Calculated properties

Sc4TiO8 (C2/m), -0.75% biaxial strain in the (010) plane; MACE-MPA-0 (machine-learned potential); strain energy: 1.035 meV/atom; avg. in-plane stress (+ = tension): -1.760 GPa
zirconium trisulphide (P21/m, #11), +2% uniaxial strain along [100], other dimensions held; GFN1-xTB (tight binding) (remark: doubtful: it relaxed to a cell whose proportions differ from the given one's by over 8%); strain energy: 2.297 meV/atom; uniaxial stress σ (positive in tension): 1.819 GPa
Sr2MnO3 (Immm), +1% uniaxial strain along [010]; SevenNet-0 (machine-learned potential); strain energy: 0.547 meV/atom; uniaxial stress σ (positive in tension): 1.099 GPa
CsBrF2 (R-3m, #166), -1.5% biaxial strain in the (0001) plane; MS0; strain energy: 1.364 meV/atom; avg. in-plane stress (+ = tension): -0.414 GPa
ordered AlP0.75As0.25 (P-4m2, #115), +2% biaxial strain in the (001) plane; r²SCAN; strain energy: 6.811 meV/atom; avg. in-plane stress (+ = tension): 2.543 GPa
FeCo4Mn (P6/mmm, #191), -2.4% uniaxial strain along [0001]; MEAM (force field); strain energy: 6.131 meV/atom; uniaxial stress σ (positive in tension): -7.450 GPa
Ag2CdGeS4 (I-42m, #121), -2% uniaxial strain along [100]; PET-OMat-S (machine-learned potential); strain energy: 0.826 meV/atom; uniaxial stress σ (positive in tension): -0.555 GPa
ordered GaP0.75As0.25 (P3m1, #156), +0.5% biaxial strain in the (11-20) plane; PET-MAD-S 1.6 (machine-learned potential); strain energy: 0.546 meV/atom; avg. in-plane stress (+ = tension): 0.830 GPa
NaGaAs (C2/m), +1.12% shear strain between [001] and [010]; r²SCAN; strain energy: 0.124 meV/atom; stress in shear: 0.153 GPa
ordered Cd0.25Zn0.75Se (R3m, #160), -1.2% biaxial strain in the (11-20) plane; r²SCAN; strain energy: 2.400 meV/atom; avg. in-plane stress (+ = tension): -1.331 GPa
BSi2As (I-42d, #122), +1.5% biaxial strain in the (001) plane; SOGGA; strain energy: 4.523 meV/atom; avg. in-plane stress (+ = tension): 3.026 GPa
Ga2AlN3 (Imm2), +2% biaxial strain in the (001) plane; r²SCAN; strain energy: 7.215 meV/atom; avg. in-plane stress (+ = tension): 5.201 GPa
SrNi2Si2 (I4/mmm, #139), -3.6% biaxial strain in the (001) plane; MACE-MPA-0 (machine-learned potential); strain energy: 18.51 meV/atom; avg. in-plane stress (+ = tension): -4.682 GPa
Na2GeMoN4 (I-4), -1.6% uniaxial strain along [001]; GGA-PBEsol; strain energy: 0.585 meV/atom; uniaxial stress σ (positive in tension): -0.814 GPa
ordered Mg0.4Cd0.6Te (I-4m2, #119), +1.6% uniaxial strain along [100]; GGA-PBEsol; strain energy: 0.990 meV/atom; uniaxial stress σ (positive in tension): 0.585 GPa
strontium selenate (I41/a, #88), -0.75% biaxial strain in the (001) plane; vdW-DF-cx; strain energy: 0.715 meV/atom; avg. in-plane stress (+ = tension): -1.110 GPa
Hf2N2S (Immm), -1.2% uniaxial strain along [010]; PET-OMat-S (machine-learned potential); strain energy: 1.501 meV/atom; uniaxial stress σ (positive in tension): -2.445 GPa
ordered BeS0.5Te0.5 (I-42d, #122), +2.4% biaxial strain in the (001) plane; GAM; strain energy: 7.706 meV/atom; avg. in-plane stress (+ = tension): 2.742 GPa
ordered Ga0.75Al0.25P (P-4m2, #115), +0.75% biaxial strain in the (001) plane; SevenNet-0 (machine-learned potential); strain energy: 0.696 meV/atom; avg. in-plane stress (+ = tension): 0.704 GPa
CoGa2 (P4/mmm), +2% biaxial strain in the (110) plane, other dimensions held; MACE-MPA-0 (machine-learned potential); strain energy: 10.04 meV/atom; avg. in-plane stress (+ = tension): 5.109 GPa
ordered MgS0.25Se0.75 (Pm-3m, #221), +0.8% uniaxial strain along [110]; optPBE-vdW; strain energy: 0.418 meV/atom; uniaxial stress σ (positive in tension): 0.865 GPa
Cu2ZnSiS4 (Pc), +2% uniaxial strain along [100]; PET-OMat-S (machine-learned potential); strain energy: 2.945 meV/atom; uniaxial stress σ (positive in tension): 2.611 GPa
BaSi6N8O (Imm2), -1.2% biaxial strain in the (001) plane; r²SCAN+rVV10+SOC; strain energy: 4.862 meV/atom; avg. in-plane stress (+ = tension): -5.541 GPa
Li2HgSnSeTe3 (Cm), +2.4% uniaxial strain along [010], other dimensions held; GGA-PBEsol; strain energy: 2.945 meV/atom; uniaxial stress σ (positive in tension): 1.284 GPa
cristobalite-type germanium oxide (P41212, #92), -1% biaxial strain in the (100) plane; r²SCAN; strain energy: 0.500 meV/atom; avg. in-plane stress (+ = tension): -0.552 GPa
ordered AlAs0.4P0.6 (R3m, #160), +1.5% biaxial strain in the (0001) plane; PET-MAD-S 1.6+D3(BJ) (machine-learned potential); strain energy: 5.047 meV/atom; avg. in-plane stress (+ = tension): 2.490 GPa
In3Al2PSb4 (R3m, #160), +3% biaxial strain in the (0001) plane; optB88-vdW; strain energy: 16.09 meV/atom; avg. in-plane stress (+ = tension): 2.515 GPa
aluminium tetraoxycarbide (Cmc21, #36), +0.5% biaxial strain in the (001) plane; DFT-LDA; strain energy: 0.469 meV/atom; avg. in-plane stress (+ = tension): 1.226 GPa
ordered Sn0.3Si0.7 (I-4m2, #119), +3% uniaxial strain along [110], other dimensions held; HSE; strain energy: 8.196 meV/atom; uniaxial stress σ (positive in tension): 3.662 GPa
NiAs-type MgTe (P63/mmc), +1.5% shear strain between [1-100] and [11-20]; r²SCAN+D3(BJ)-ATM; strain energy: 0.458 meV/atom; stress in shear: 0.378 GPa
Ag2CdSnS4 (Pm, #6), +1.5% uniaxial strain along [100]; GGA-PBEsol; strain energy: 0.985 meV/atom; uniaxial stress σ (positive in tension): 0.891 GPa
iodine dioxide fluoride (Cc, #9), +3% biaxial strain in the (010) plane; rVV10; strain energy: 3.818 meV/atom; avg. in-plane stress (+ = tension): 1.197 GPa